Calculations on Mg3Hf2ZrN6(131) (space group #12) (Mg3Hf2ZrN6 termination above Mg3Hf2ZrN6, from the bulk band edges) with DFT-r2SCAN yield a VBM depth below vacuum of 4.33 eV.